crystal, symmetry, system, theory, result
HgZn3S4, No. 6, under an applied pressure of 6 GPa, DFT (PBEsol), longest distance from Zn to its first shell of neighbours 2.298 Å; change in volume -6.838 %
FeZn3C4, No. 71, -, DFT (PBEsol), longest distance from Zn to its first shell of neighbours 2.824 Å
Nd2Zn3Tl3, Pmmm, -, DFT (PBE), longest distance from Zn to its first shell of neighbours 3.400 Å
CdZn9, Amm2, -1.5% biaxial strain in the (001) plane, r2SCAN meta-GGA, longest distance from Zn to its first shell of neighbours 3.300 Å; strain normal to the (001) plane 3.213 %
Mg3ZnS4, No. 12, biaxially strained by -1.2% in the (010) plane, r2SCAN meta-GGA, longest distance from Zn to its first shell of neighbours 2.550 Å; strain normal to the (010) plane 0.721 %
MgCd4ZnTe6, No. 8, biaxially strained by +0.5% in the (001) plane, r2SCAN meta-GGA, longest distance from Zn to its first shell of neighbours 2.714 Å
Cd2ZnS3, No. 44, -, DFT (PBE), longest distance from Zn to its first shell of neighbours 2.400 Å
MgHg3Zn4S8, No. 6, uniaxial strain ∥ [100]: +0.75%, DFT (PBEsol), longest distance from Zn to its first shell of neighbours 2.402 Å; mean transverse strain -0.251 %
SnZnSeTe, No. 6, biaxially strained by -1% in the (001) plane, r2SCAN meta-GGA, longest distance from Zn to its first shell of neighbours 2.577 Å
MgNiZn, Imma, -, DFT (PBEsol), longest distance from Zn to its first shell of neighbours 2.456 Å
orthorhombic zinc silicon nitride, No. 33, uniaxial strain ∥ [100]: +1.5%, DFT (PBEsol), longest distance from Zn to its first shell of neighbours 2.053 Å; mean transverse strain -0.356 %
K4ZnP2, No. 20, biaxially strained by +3% in the (001) plane, r2SCAN meta-GGA, longest distance from Zn to its first shell of neighbours 2.194 Å; strain normal to the (001) plane -1.701 %
CdZn2O3, No. 44, -, DFT (PBEsol), longest distance from Zn to its first shell of neighbours 1.984 Å
ZnHgSSe, No. 25, biaxially strained by -1.5% in the (001) plane, r2SCAN meta-GGA, longest distance from Zn to its first shell of neighbours 2.448 Å; strain normal to the (001) plane 1.971 %
MgZn2O3, No. 36, uniaxial strain ∥ [010]: -1%, DFT (PBEsol), longest distance from Zn to its first shell of neighbours 1.986 Å; mean transverse strain 0.359 %
Mg2ZnHgSTe3, Pmm2, -1% biaxial strain in the (001) plane, r2SCAN meta-GGA, longest distance from Zn to its first shell of neighbours 2.630 Å; strain normal to the (001) plane 1.305 %